Compound	Symmetry	System	Method	GGA-RPBE energy gap [eV]
NiSbSr	#187	compare: mixture	RPBE	0.00